DFT results

Within PBEsol, CuAu-ordered Ga2SbAs (P-4m2) is found to have a density of 5.456 g/cm³, a mean distance to the nearest neighbour of 2.523 Å, a lattice constant a of 4.166 Å, a lattice constant c of 5.894 Å and a mean distance from the Sb site to its 4 nearest neighbours of 2.612 Å.
TiAl3O6 (R3) (+0.75% biaxial strain in the (0001) plane) was studied in PBEsol, where its net moment equals 0.10 μB per atom.
Within MACE-MPA-0 (machine-learned potential), cubic ordered CsBr₀.₇₅Cl₀.₂₅ (Im3̄m) is found to have an energy of formation of -1.91 eV per atom.
AlB2Sb2P (P3m1) was studied in MACE-MPA-0 (machine-learned potential) (remark: without LO-TO splitting), where its top optical phonon equals 589 cm⁻¹.